tetragonal Mo3Y2O12 (#113), F_O center, site 8f at 0.04 0.81 0.1 / r²SCAN with HSE06 band edges / zero-phonon transition energy for hole capture by the q = 0 defect 4.20 eV / Franck–Condon relaxation energy on hole trapping by the 0 charge state 1.13 eV / avg. phonon energy (h⁺ capture at q = 0) 86 meV / lower-bound Huang-Rhys factor for capture of a hole by the defect with charge 0 13.2 / classical barrier ΔEb for non-radiative hole capture in the 0 charge state 2.08 eV / vertical emission energy for radiative hole capture by the 0 state 3.07 eV
monoclinic AlAgSeS (#9), V_Se center / r²SCAN with HSE06 band edges / E(0/2+) - E_VBM 0.84 eV / E_CBM - E(0/2+) 1.85 eV / E(−/0) - E_VBM 2.20 eV / E_CBM - E(−/0) 0.48 eV
dolomite (CaMgC2O6), La_Ca center / r²SCAN with HSE06 band edges / E(0/+) - E_VBM 5.57 eV / E_CBM - E(0/+) 1.64 eV / E(−/0) - E_VBM 5.61 eV / E_CBM - E(−/0) 1.60 eV
molybdenite (MoS2) (#194), C_S-Se_S / HSE / binding energy of the complex (p-type limit, EF = Ev, isolated defects minus complex) 0.12 eV / binding energy of the complex (EF = Ev + Eg/2, isolated defects minus complex) 0.04 eV / binding energy of the complex (neutral pair from neutral constituents, isolated defects minus complex) 0.12 eV
tetragonal ThOSe (#129), Se_i center / r²SCAN with HSE06 band edges (remark: further charges may be stable) / zero-phonon line for electron capture in charge state +2 1.20 eV / lattice relaxation energy for electron capture by the +2 charge state 1.02 eV
orthorhombic CdAg2SiS4 (#31), (110) slab, outermost layer Cd, subsurface S / r²SCAN / direction-averaged surface stress (tensile positive) -0.1 N/m
tetragonal Mg2TeSe (#122), Te_Se center, in the growth that favours it most / r²SCAN+rVV10 with HSE06 band edges / E_form at the VBM (q = +1) -0.23 eV / E_form at the VBM (q = 0) -0.01 eV / E_form at the VBM (q = -1) 3.88 eV
triclinic ZrHf3O8 (#2), Nb_Zr center / r²SCAN with HSE06 band edges / 300 K emission peak width (FWHM) for capture of a VBM hole by the 0 charge state 0.60 eV